* [In(C3H4N2)2(OH)(H2O)3]²⁺(aq), octahedral, singlet, ligand bound by 2 ring N, protonated at ring N ×2; ligand, in any protonation state: pyrazole: ωB97M-V/SMD//B3LYP-D4 with no outer waters q_IAO(In) 1.57 e, mean intrinsic atomic orbital charge per pyrazole ligand 0.26 e, mean IAO fragment charge per aquo ligand 0.17 e, hydroxide ligand IAO charge -0.61 e, q_IAO(most positive H) 0.441 e